First-principles data

Formula	System	Functional	Remark	Result
a-Si3N4 with 4.3 NH2/nm² and 4.3 NH/nm²	reaction N-H* + TiBr4 → N-TiBr3* + HBr, cell footprint 1.16 nm², gas pressure set to 10 Pa	transition-state theory on optB88-vdW//r²SCAN+rVV10	r2SCAN+rVV10 missed its lab check on sticking probabilities; its edge-sharing tetrahedra may be unusually reactive; one patch of a glass that a learned potential made; the adsorbed by-product has given its proton to another atom; the saddle may be that of another motion; the slab has a lower form	log10 of the reverse rate constant in s⁻¹ at 250 °C 8.6
pristine (100) surface of TiN	reaction RuO4 → RuO3* + O* at a full inhibitor layer of butylamine (bound by BuNH2 → C4H10N* + ½ H2; 5.6 per nm²), cell footprint 1.78 nm², gas pressure set to 10 Pa	transition-state theory on rev-vdW-DF2//r²SCAN+rVV10	not checked against measurements; an unconfirmed saddle; its electronic state is in doubt; other bonds change too; the inhibitors move aside, over an unknown barrier; with estimated vibrations	log10 of the reverse rate constant in s⁻¹ at 250 °C 11.7; log10 γ (γ = reaction probability per collision) at 250 °C 0.0
clean W(110)	reaction MoO2Cl2 → MoO2Cl* + Cl* at a full inhibitor layer of trimethoxy(propyl)silane (bound by Si(nPr)(OMe)3 → SiC5H13O2* + CH2O* + ½ H2; 2.0 per nm²), less one molecule per cell,, cell footprint 1.48 nm², gas pressure set to 10 Pa	transition-state theory on r²SCAN+rVV10	not checked against measurements; a higher saddle may lie on the way; from a constrained structure, not a true saddle; the reference layer relaxed to a lower form; with estimated vibrations	log10 of the reverse rate constant in s⁻¹ at 400 °C 10.0; log10 γ (γ = reaction probability per collision) at 400 °C 0.0
clean Mo(110)	reaction C2F3O* → CF3* + CO* at a full inhibitor layer of CF3COOH (bound by CF3COOH → C2OF3* + O* + ½ H2; 3.9 per nm²), in-plane cell area 1.54 nm²	transition-state theory on rev-vdW-DF2//r²SCAN+rVV10	r2SCAN+rVV10 missed its lab check on layers' densities and losses; the products may lie far above their lowest places	log10 of the reverse rate constant in s⁻¹ at 250 °C 9.2
non-crystalline RuO2 skin on Ru(0001) carrying 3.8 OH groups per nm² (native oxide of ruthenium, modelled)	reaction O-H* + MoOCl4 → O-MoOCl3* + HCl, cell footprint 1.57 nm², gas pressure set to 10 Pa	transition-state theory on r²SCAN+rVV10	this method missed its lab check on sticking probabilities; its electronic state is in doubt; one patch of a glass that a learned potential made; other bonds change too; with estimated vibrations	log10 of the reverse rate constant in s⁻¹ at 250 °C 8.3; log10 γ (γ = reaction probability per collision) at 250 °C 0.0
bare Ru(0001)	reaction Ru(cymene)(chd) → C16H21Ru* + H* (by C-H scission; Ru(cymene)(chd) = (1,3-cyclohexadiene)(p-cymene)ruthenium) at a full inhibitor layer of acetylacetone (enol) (bound by Hacac → C5H7O2* + ½ H2; 2.5 per nm²), 1.57 nm² cell, gas at 10 Pa	transition-state theory on optB88-vdW//r²SCAN+rVV10	not checked against measurements; a spectator ligand has slipped on or left its metal; other bonds change too; the inhibitors move aside, over an unknown barrier; with estimated vibrations	log10 of the reverse rate constant in s⁻¹ at 250 °C -0.1
amorphous Ta2O5 with 4.7 OH per nm²	reaction O-H* + Hf(NMe2)4 → O-Hf(NMe2)3* + HNMe2 (Hf(NMe2)4 = tetrakis(dimethylamido)hafnium) at a full inhibitor layer of acetic acid (bound by AcOH + OH* → C2H3O2* + H2O; 3.9 per nm²), less one molecule per cell,, 1.27 nm² cell, gas at 10 Pa	transition-state theory on rev-vdW-DF2//r²SCAN+rVV10	not checked against measurements; from a constrained structure, not a true saddle; one patch of a glass that a learned potential made; the slab has a lower form; with estimated vibrations	log10 of the reverse rate constant in s⁻¹ at 250 °C 7.0; log10 γ (γ = reaction probability per collision) at 250 °C -0.6
methylated amorphous SiO2 with 2.8 Si-CH3/nm² and 1.4 OH/nm² (model of SiOCH)	reaction [C4H9O3P]H* + MoCl5 → [C4H9O3P]MoCl4* + HCl at a full inhibitor layer of butylphosphonic acid (bound by BuPO3H2 + OH* → PC4H10O3* + H2O; 0.7 per nm²), cell footprint 1.45 nm², gas pressure set to 10 Pa	transition-state theory on r²SCAN+rVV10	not checked against measurements; a chelated product may be lower; one patch of a glass that a learned potential made; the slab may have a lower form; with estimated vibrations	log10 of the reverse rate constant in s⁻¹ at 400 °C 11.2; activation energy from the local Arrhenius slope for gaseous product desorption at 400 °C 0.44 eV; log10 of the pre-exponential of the product desorption step in s⁻¹ at 400 °C 13.8; common logarithm of k_des in s⁻¹ for the volatile product at 400 °C 10.5
adsorbate-free amorphous HfO2	reaction HfCl4 → HfCl3* + Cl*, cell footprint 1.19 nm², gas pressure set to 10 Pa	transition-state theory on HSE06-D3(BJ)//r²SCAN+rVV10	r2SCAN+rVV10 missed its lab check on sticking probabilities; an unconfirmed saddle; one patch of a glass that a learned potential made; other bonds change too; with estimated vibrations	log10 of the reverse rate constant in s⁻¹ at 250 °C 9.6
clean Cu(111)	reaction [C5H7O2]* + HfI4 → I* + [C5H7O2]HfI3* at a full inhibitor layer of acetylacetone (enol) (bound by Hacac → C5H7O2* + ½ H2; 2.7 per nm²), cell footprint 1.48 nm², gas pressure set to 10 Pa	transition-state theory on rev-vdW-DF2//r²SCAN+rVV10	not checked against measurements; a product has no bond to the surface, and might desorb; from a constrained structure, not a true saddle; the top may be a constrained point on the way into the layer; with estimated vibrations	log10 of the reverse rate constant in s⁻¹ at 250 °C -14.5